Computed values

Mg5Rh4Ga2 in P-1
functional: PET-OMat-S (machine-learned potential)
VRH shear modulus G: 35.46 GPa
E<sub>Hill</sub>: 94.88 GPa
ν (Hill average): 0.338
polycrystalline longitudinal sound velocity: 4.854 km s⁻¹
speed of sound (shear waves, polycrystal): 2.402 km s⁻¹
Debye temperature from elastic constants: 315.2 K

MgAg2GeS4 in I-4
functional: PET-OMat-S (machine-learned potential)
VRH shear modulus G: 16.62 GPa
E<sub>Hill</sub>: 45.27 GPa
elastic stiffness coefficient c<sub>11</sub>: 69.60 GPa
elastic stiffness coefficient c<sub>12</sub>: 48.02 GPa
elastic stiffness coefficient c<sub>13</sub>: 47.14 GPa
elastic stiffness coefficient c<sub>33</sub>: 67.42 GPa

Ti-Rh-Zn compound TiRhZn in Cmcm, No. 63
functional: PET-OMat-S (machine-learned potential)
VRH shear modulus G: 55.92 GPa
E<sub>Hill</sub>: 149.3 GPa
ν (Hill average): 0.335
polycrystalline longitudinal sound velocity: 5.336 km s⁻¹
speed of sound (shear waves, polycrystal): 2.656 km s⁻¹
Debye temperature from elastic constants: 359.1 K

MgS in F-43m
functional: PBEsol+D3(BJ)
VRH shear modulus G: 16.12 GPa
E<sub>Hill</sub>: 44.35 GPa
elastic stiffness coefficient c<sub>11</sub>: 70.78 GPa
elastic stiffness coefficient c<sub>12</sub>: 54.09 GPa
elastic stiffness coefficient c<sub>44</sub>: 24.98 GPa
ν (Hill average): 0.376

Mg2Ir3Sb in P-3m1
functional: SevenNet-0 (machine-learned potential)
VRH shear modulus G: 37.45 GPa
E<sub>Hill</sub>: 105.0 GPa
elastic stiffness coefficient c<sub>11</sub>: 225.1 GPa
elastic stiffness coefficient c<sub>12</sub>: 145.3 GPa
elastic stiffness coefficient c<sub>13</sub>: 143.3 GPa
elastic stiffness coefficient c<sub>33</sub>: 298.1 GPa

hafnium zirconium gallium silicide (HfZr<sub>3</sub>GaSi) in C2, No. 5
functional: PET-MAD-S 1.6 (machine-learned potential)
VRH shear modulus G: 66.21 GPa
E<sub>Hill</sub>: 162.7 GPa
max. Γ phonon freq. (computed cell): 295.6 1/cm
energy of mixing ΔE<sub>mix</sub> (reference states: Zr<sub>4</sub>GaSi and Hf<sub>4</sub>GaSi, both in space group I422): 1.129 meV/atom
ν (Hill average): 0.229
polycrystalline longitudinal sound velocity: 4.954 km s⁻¹

Al<sub>3</sub>In<sub>3</sub>PAs<sub>5</sub> in P1, No. 1
functional: PET-OMAD-S+D3(BJ) (machine-learned potential)
VRH shear modulus G: 30.17 GPa
E<sub>Hill</sub>: 78.65 GPa
max. Γ phonon freq. (computed cell): 412.8 1/cm
energy of mixing ΔE<sub>mix</sub> (reference states: In<sub>6</sub>PAs<sub>5</sub> and Al<sub>6</sub>PAs<sub>5</sub>, both in space group R3): 6.270 meV/atom
ν (Hill average): 0.303
empirically predicted hardness H<sub>V</sub>: 4.555 GPa

FeCo3Ga2 in P4/mmm
functional: PET-OMat-S (machine-learned potential)
VRH shear modulus G: 71.50 GPa
E<sub>Hill</sub>: 188.7 GPa
elastic stiffness coefficient c<sub>11</sub>: 229.3 GPa
elastic stiffness coefficient c<sub>12</sub>: 147.7 GPa
elastic stiffness coefficient c<sub>13</sub>: 148.8 GPa
elastic stiffness coefficient c<sub>33</sub>: 216.9 GPa

Al<sub>4</sub>GaSb<sub>3</sub>Se<sub>3</sub> in Pmm2, No. 25
functional: PET-OMat-S (machine-learned potential)
VRH shear modulus G: 19.13 GPa
E<sub>Hill</sub>: 47.88 GPa
max. Γ phonon freq. (computed cell): 391.5 1/cm
energy of mixing ΔE<sub>mix</sub> (reference states: Al<sub>5</sub>Sb<sub>3</sub>Se<sub>3</sub> and Ga<sub>5</sub>Sb<sub>3</sub>Se<sub>3</sub>, both in space group Pmm2): -21.54 meV/atom
ν (Hill average): 0.252
polycrystalline longitudinal sound velocity: 3.782 km s⁻¹

magnesium lead tin selenide (MgPb<sub>3</sub>Sn<sub>2</sub>Se<sub>6</sub>) in P3m1, No. 156
functional: PET-OMAD-S (machine-learned potential)
VRH shear modulus G: 24.48 GPa
E<sub>Hill</sub>: 63.38 GPa
elastic stiffness coefficient c<sub>11</sub>: 79.78 GPa
elastic stiffness coefficient c<sub>12</sub>: 31.36 GPa
elastic stiffness coefficient c<sub>13</sub>: 41.76 GPa
elastic stiffness coefficient c<sub>33</sub>: 73.62 GPa

Pb<sub>3</sub>CdS<sub>2</sub>Te<sub>2</sub> in Pm, No. 6
functional: PET-OMAD-S (machine-learned potential)
VRH shear modulus G: 21.95 GPa
E<sub>Hill</sub>: 56.88 GPa
ν (Hill average): 0.296

Cs<sub>2</sub>SbOF<sub>5</sub> in I4mm, No. 107
functional: DFT (PBEsol)
VRH shear modulus G: 5.28 GPa
E<sub>Hill</sub>: 14.05 GPa
elastic stiffness coefficient c<sub>11</sub>: 21.14 GPa
elastic stiffness coefficient c<sub>12</sub>: 10.94 GPa
elastic stiffness coefficient c<sub>13</sub>: 10.16 GPa

Sr<sub>6</sub>SiGeN<sub>6</sub> in R3, No. 146
functional: MACE-MPA-0 (machine-learned potential)
VRH shear modulus G: 37.46 GPa
E<sub>Hill</sub>: 92.68 GPa
max. Γ phonon freq. (computed cell): 649.1 1/cm
energy of mixing ΔE<sub>mix</sub> (reference states: Sr<sub>3</sub>GeN<sub>3</sub> and Sr<sub>3</sub>SiN<sub>3</sub>, both in space group R-3): -7.978 meV/atom
ν (Hill average): 0.237
polycrystalline longitudinal sound velocity: 4.913 km s⁻¹

Sr-Ga compound Sr<sub>2</sub>Ga<sub>3</sub> in Cmcm, No. 63
functional: MACE-MPA-0 (machine-learned potential)
VRH shear modulus G: 23.02 GPa
E<sub>Hill</sub>: 56.29 GPa
ν (Hill average): 0.223
polycrystalline longitudinal sound velocity: 3.786 km s⁻¹
speed of sound (shear waves, polycrystal): 2.261 km s⁻¹
Debye temperature from elastic constants: 244.3 K

Rh<sub>4</sub>BiP<sub>3</sub>S<sub>4</sub> in R3, No. 146
functional: MACE-MPA-0+D3(BJ) (machine-learned potential)
VRH shear modulus G: 78.17 GPa
E<sub>Hill</sub>: 202.7 GPa
max. Γ phonon freq. (computed cell): 373.5 1/cm
energy of mixing ΔE<sub>mix</sub> (reference states: RhBiS and RhPS, both in space group P213): 67.52 meV/atom
ν (Hill average): 0.296
polycrystalline longitudinal sound velocity: 6.148 km s⁻¹

Pt-Ni-Cu compound Pt<sub>5</sub>Ni<sub>4</sub>Cu in P4/mmm, No. 123
functional: MACE-MPA-0 (machine-learned potential)
VRH shear modulus G: 80.11 GPa
E<sub>Hill</sub>: 213.2 GPa
elastic stiffness coefficient c<sub>11</sub>: 342.9 GPa
elastic stiffness coefficient c<sub>12</sub>: 127.4 GPa
elastic stiffness coefficient c<sub>13</sub>: 174.5 GPa
elastic stiffness coefficient c<sub>33</sub>: 252.7 GPa

CsC<sub>2</sub>N<sub>5</sub> in C2/c, No. 15
functional: DFT (PBEsol)
VRH shear modulus G: 5.71 GPa
E<sub>Hill</sub>: 14.80 GPa
ν (Hill average): 0.295
polycrystalline longitudinal sound velocity: 2.683 km s⁻¹
speed of sound (shear waves, polycrystal): 1.448 km s⁻¹

W-Co-Al compound WCo<sub>5</sub>Al<sub>4</sub> in P4/mmm, No. 123
functional: PET-OMat-S (machine-learned potential)
VRH shear modulus G: 112.0 GPa
E<sub>Hill</sub>: 281.6 GPa
elastic stiffness coefficient c<sub>11</sub>: 320.4 GPa
elastic stiffness coefficient c<sub>12</sub>: 124.1 GPa
elastic stiffness coefficient c<sub>13</sub>: 146.8 GPa
elastic stiffness coefficient c<sub>33</sub>: 265.6 GPa

calcium copper arsenide (CaCu<sub>8</sub>As<sub>4</sub>) in I4/m, No. 87
functional: SevenNet-0 (machine-learned potential)
VRH shear modulus G: 13.70 GPa
E<sub>Hill</sub>: 38.43 GPa
elastic stiffness coefficient c<sub>11</sub>: 76.35 GPa
elastic stiffness coefficient c<sub>12</sub>: 60.46 GPa
elastic stiffness coefficient c<sub>13</sub>: 54.14 GPa
elastic stiffness coefficient c<sub>33</sub>: 100.5 GPa

tungsten gallium selenide (WGaSe<sub>4</sub>) in C2/m, No. 12
functional: DFT (r2SCAN)
VRH shear modulus G: 28.05 GPa
E<sub>Hill</sub>: 72.27 GPa
ν (Hill average): 0.288
polycrystalline longitudinal sound velocity: 3.625 km s⁻¹
speed of sound (shear waves, polycrystal): 1.977 km s⁻¹
Debye temperature from elastic constants: 234.4 K

Zn6Sb3AsO12 in Pc
functional: SevenNet-0+D3(BJ) (machine-learned potential)
VRH shear modulus G: 14.99 GPa
E<sub>Hill</sub>: 36.90 GPa
max. Γ phonon freq. (computed cell): 715.2 1/cm
energy of mixing ΔE<sub>mix</sub> (reference states: Zn<sub>3</sub>As<sub>2</sub>O<sub>6</sub> and Zn<sub>3</sub>Sb<sub>2</sub>O<sub>6</sub>, both in space group P21/c): 2.766 meV/atom
ν (Hill average): 0.231
polycrystalline longitudinal sound velocity: 2.934 km s⁻¹

Cr-Zn-Ir compound CrZn<sub>7</sub>Ir in Imm2, No. 44
functional: SevenNet-0 (machine-learned potential)
VRH shear modulus G: 6.94 GPa
E<sub>Hill</sub>: 20.31 GPa
max. Γ phonon freq. (computed cell): 176.8 1/cm
energy of mixing ΔE<sub>mix</sub> (reference states: CrIr<sub>8</sub> and CrZn<sub>8</sub>, both in space group I4/mmm): -87.17 meV/atom
ν (Hill average): 0.463
polycrystalline longitudinal sound velocity: 3.332 km s⁻¹

Ir-Sn-Pb compound Ir<sub>4</sub>SnPb<sub>3</sub> in Imm2, No. 44
functional: MACE-MPA-0 (machine-learned potential)
VRH shear modulus G: 51.61 GPa
E<sub>Hill</sub>: 138.3 GPa
max. Γ phonon freq. (computed cell): 164.4 1/cm
energy of mixing ΔE<sub>mix</sub> (reference states: IrSn and IrPb, both in space group P63/mmc): 4.155 meV/atom
ν (Hill average): 0.340
polycrystalline longitudinal sound velocity: 3.801 km s⁻¹

Cu2Ag4Au2Al in Cm
functional: PET-OMat-S (machine-learned potential)
VRH shear modulus G: 22.69 GPa
E<sub>Hill</sub>: 63.67 GPa
max. Γ phonon freq. (computed cell): 226.9 1/cm
energy of mixing ΔE<sub>mix</sub> (reference states: Ag<sub>4</sub>Au<sub>4</sub>Al and Cu<sub>4</sub>Ag<sub>4</sub>Al, both in space group Cm): -6.961 meV/atom
ν (Hill average): 0.403
polycrystalline longitudinal sound velocity: 3.537 km s⁻¹

magnesium yttrium nitride (MgY<sub>3</sub>N) in R-3c, No. 167
functional: SevenNet-l3i5 (machine-learned potential)
remark: doubtful
VRH shear modulus G: 35.25 GPa
E<sub>Hill</sub>: 91.39 GPa
elastic stiffness coefficient c<sub>11</sub>: 120.9 GPa
elastic stiffness coefficient c<sub>12</sub>: 50.91 GPa
elastic stiffness coefficient c<sub>13</sub>: 52.78 GPa
elastic stiffness coefficient c<sub>33</sub>: 118.7 GPa

InGa<sub>3</sub>P<sub>3</sub>Sb in Pm, No. 6
functional: DFT (r2SCAN)
VRH shear modulus G: 41.83 GPa
E<sub>Hill</sub>: 104.7 GPa
ν (Hill average): 0.251
empirically predicted hardness H<sub>V</sub>: 6.316 GPa
polycrystalline longitudinal sound velocity: 5.162 km s⁻¹
speed of sound (shear waves, polycrystal): 2.975 km s⁻¹

barium ruthenium iron oxide (Ba<sub>3</sub>RuFe<sub>2</sub>O<sub>9</sub>) in P-3m1, No. 164
functional: SevenNet-0 (machine-learned potential)
VRH shear modulus G: 41.18 GPa
E<sub>Hill</sub>: 110.1 GPa
elastic stiffness coefficient c<sub>11</sub>: 198.8 GPa
elastic stiffness coefficient c<sub>12</sub>: 81.23 GPa
elastic stiffness coefficient c<sub>13</sub>: 60.08 GPa
elastic stiffness coefficient c<sub>33</sub>: 212.0 GPa

ScAl<sub>2</sub>B<sub>3</sub>N<sub>6</sub> in Cm, No. 8
functional: DFT (PBEsol)
VRH shear modulus G: 67.53 GPa
E<sub>Hill</sub>: 183.9 GPa
ν (Hill average): 0.362

YRu4P2 in P42/mnm
functional: PET-MAD-S 1.6 (machine-learned potential)
VRH shear modulus G: 55.30 GPa
E<sub>Hill</sub>: 150.9 GPa
elastic stiffness coefficient c<sub>11</sub>: 262.8 GPa
elastic stiffness coefficient c<sub>12</sub>: 196.9 GPa
elastic stiffness coefficient c<sub>13</sub>: 114.2 GPa
elastic stiffness coefficient c<sub>33</sub>: 294.5 GPa

CoAl3 in P42/mnm
functional: PET-OMat-S (machine-learned potential)
VRH shear modulus G: 63.84 GPa
E<sub>Hill</sub>: 160.1 GPa
elastic stiffness coefficient c<sub>11</sub>: 209.9 GPa
elastic stiffness coefficient c<sub>12</sub>: 59.79 GPa
elastic stiffness coefficient c<sub>13</sub>: 79.03 GPa
elastic stiffness coefficient c<sub>33</sub>: 133.9 GPa

hafnium selenide (HfSe<sub>2</sub>) in C2/m, No. 12
functional: PET-OMat-S+D3(BJ) (machine-learned potential)
VRH shear modulus G: 15.81 GPa
E<sub>Hill</sub>: 40.85 GPa
ν (Hill average): 0.291

Ti3CoIr2Rh3Al3 in Imm2
functional: MACE-MPA-0 (machine-learned potential)
remark: doubtful: it relaxed to a cell whose proportions differ from the given one's by over 8%
VRH shear modulus G: 58.41 GPa
E<sub>Hill</sub>: 160.7 GPa
max. Γ phonon freq. (computed cell): 332.6 1/cm
energy of mixing ΔE<sub>mix</sub> (reference states: TiIrRhAl and TiCoRhAl, both in space group I-4m2): 1.318 meV/atom
ν (Hill average): 0.376
polycrystalline longitudinal sound velocity: 5.519 km s⁻¹